At the rev-vdW-DF2 level, Rh(acac)(CO)2 adsorbed on Rh(111) precovered with 23.5 B per nm² (1.57 nm² cell, acac: acetylacetonate) (remark: this method missed its lab check on clean surfaces; the surface itself rearranges; the layer has a lower arrangement that the search missed; the search may have missed a lower arrangement of the layer) shows a surface binding energy of the adsorbate, E_b (negative if bound) of -3.80 eV and a ΔE_ads relative to the clean surface (positive = weaker adsorption) of -0.53 eV.
At the RPBE//rev-vdW-DF2 level, cyclic C(CH2)CHCHCHCH adsorbed on the Pt(111) surface (remark: the same calculation in rev-vdW-DF2 missed its lab check) shows a surface binding energy of the adsorbate, E_b (negative if bound) of -1.54 eV and a formation energy with CH4(g) and H2(g) as reference states of 6.90 eV.